Simulation summary

1. Cu3V2O8 [P21/c]: HSE06 (remark: not the ground state) calculated energy gap between occupied and unoccupied states 2.668 eV, largest local magnetic moment (spin contribution) 0.764 Bohr magnetons
2. Ba₃RhC₃N₃ [P6₃/m], substitutional Al on the C site, 1 in 12: HSE06 calculated energy gap between occupied and unoccupied states 0.000 eV, largest local magnetic moment (spin contribution) 0.043 Bohr magnetons
3. MgPbSn2Te4 [P2/m], Sb substituting for Pb, 1 in 4: HSE12 calculated energy gap between occupied and unoccupied states 0.000 eV, largest local magnetic moment (spin contribution) 0.392 Bohr magnetons
4. In₆Al₂P₇Sb [R3m]: r2SCAN+rVV10 calculated energy gap between occupied and unoccupied states 0.000 eV
5. rock-salt PbS, substitutional W on the Pb site, 1 in 16: HSE06 (remark: doubtful: the moment doesn't fit the electron count, so bands are partly filled on this k-mesh) calculated energy gap between occupied and unoccupied states 0.000 eV, net spin magnetization integrated over the cell 3 Bohr magnetons, largest local magnetic moment (spin contribution) 2.197 Bohr magnetons
6. CdZnO2 [R3m]: LDA calculated energy gap between occupied and unoccupied states 0.000 eV
7. Pb₄Sn₂S₃Se₃ [Pmm2]: LDA (remark: doubtful: the k-points may have missed a band edge, or a crossing of bands) calculated energy gap between occupied and unoccupied states 0.103 eV
8. YbMgSn [P31m], neutral Yb vacancy, 27-atom cell: optB86b-vdW (remark: 4f levels left out) calculated energy gap between occupied and unoccupied states 0.000 eV
9. ordered Zr₀.₇₅Ti₀.₂₅Te₂, two-dimensional (2D) nanosheet: HSE06 calculated energy gap between occupied and unoccupied states 0.000 eV
10. NaNiSO₄F [C2/c], neutral missing F atom, 32-atom cell: HSE06 (remark: not the ground state) calculated energy gap between occupied and unoccupied states 2.292 eV, net spin magnetization integrated over the cell 7 Bohr magnetons, largest local magnetic moment (spin contribution) 1.773 Bohr magnetons
11. Mo₂SnS₆ [P3m1], neutral missing S atom (site 4 of 6), 36-atom cell: HSE06 (remark: doubtful: the run may have ended in a false, metastable or unconverged electronic or spin state) calculated energy gap between occupied and unoccupied states 0.000 eV, net spin magnetization integrated over the cell 0.500 Bohr magnetons, largest local magnetic moment (spin contribution) 0.169 Bohr magnetons
12. Na2AuSn3 [P63/mmc], neutral Na vacancy (16-fold site), 24-atom cell: PBEsol+D3 calculated energy gap between occupied and unoccupied states 0.000 eV
13. PbBi3Fe3TiO12 [P1], neutral O vacancy (site 10 of 12), 40-atom cell: PBEsol (remark: not the ground state) calculated energy gap between occupied and unoccupied states 0.000 eV
14. Rb₂PdCl₃I [Amm2], neutral Rb self-interstitial, 28-atom cell: HSE06 calculated energy gap between occupied and unoccupied states 0.000 eV
15. ordered InAs₀.₇₅Sb₀.₂₅ [P4̄m2]: HSE06 calculated energy gap between occupied and unoccupied states 0.166 eV
16. SrAuBi [P6₃/mmc], neutral missing Sr atom, 24-atom cell: rMS-RPBEl calculated energy gap between occupied and unoccupied states 0.000 eV
17. In₂Ga₂P₃Sb [P3m1], substitutional Ge on the P site (site 1 of 3), 1 in 12: MS-B86bl (remark: doubtful: the cell isn't fully relaxed) calculated energy gap between occupied and unoccupied states 0.000 eV
18. LaGaOSe₂ [Pca2₁], neutral missing O atom, 40-atom cell: evGW0@r2SCAN calculated energy gap between occupied and unoccupied states 1.170 eV
19. Hf2Se3Te [Cm], neutral Hf vacancy (next to 6 Se), 36-atom cell: LDA calculated energy gap between occupied and unoccupied states 0.000 eV
20. BaSnF₆ [Fm3̄m], neutral interstitial Cu, 32-atom cell: HSE06+SOC calculated energy gap between occupied and unoccupied states 1.465 eV, net spin magnetization integrated over the cell 1 Bohr magnetons, largest local magnetic moment (spin contribution) 0.305 Bohr magnetons, max. abs. orbital moment on a single atom 0.001 Bohr magnetons
21. ordered W₀.₂₅Mo₀.₇₅Se₂ [P6̄m2], substitutional Sc on the W site, 1 in 4: M06-SX calculated energy gap between occupied and unoccupied states 0.000 eV, net spin magnetization integrated over the cell 1 Bohr magnetons, largest local magnetic moment (spin contribution) 0.227 Bohr magnetons
22. ordered GaAs₀.₇₅Sb₀.₂₅ [I4̄2m], neutral Sb self-interstitial, 32-atom cell: HSE06 calculated energy gap between occupied and unoccupied states 0.000 eV
23. Ga3Al3N5P [Cm], O substituting for N (site 1 of 5), 1 in 15: mBEEF calculated energy gap between occupied and unoccupied states 0.000 eV
24. Ge₂Sb₄STe₇ [Cm]: r²SCAN calculated energy gap between occupied and unoccupied states 0.000 eV